HgZn4Te5 (space group R3m), +3% uniaxial strain along [1-100] / Stillinger-Weber (force field) / lowest ω_opt(Γ) (< 0 if imaginary) 26.35 1/cm